Compound	Symmetry	System	Method	Remark	Result
ordered Hf0.5Zr0.5O2	Pc	Fe_Hf, total spin moment of 6 μB in the 0 charge state and 5 μB in the -1 charge state	DFT-r2SCAN	the same atoms are lower as another defect; the spin is unsure; the host also self-traps holes; such energies were too low in their lab check	optical ionization energy (vertical) for hole detrapping from charge 0 1.23 eV
monoclinic hafnium oxide	P2_1/c	Ta_Hf–H_i center, net spin moment: 0 μB for charge +2, 1 μB for charge +1, metastable defect configuration for charge +1	DFT-r2SCAN	one charge is never the lowest (negative U); the pair isn't bound at some charges; such energies were too low in their lab check	vertical photoionisation energy for electron release from charge state +1 1.79 eV